Computed values

According to binary-encounter-Bethe (BEB) theory on Hartree-Fock orbitals with an ωB97M-V threshold, gaseous SiCl(NMe2)3 (name: chlorotris(dimethylamino)silane) (remark: this method missed its lab check) has a maximum of the total ionization cross section σ_ion(E) for electron collisions of 28.9 Å².
According to binary-encounter-Bethe (BEB) theory on G0W0 levels//ωB97X-D3(BJ), gaseous TaCl(OH) (name: chloro(hydroxo)tantalum) (remark: not checked against measurements; a ground state's spin is unsure) has a maximum of the total ionization cross section σ_ion(E) for electron collisions of 11.6 Å² and an electron energy at the ionization cross section maximum of 66 eV.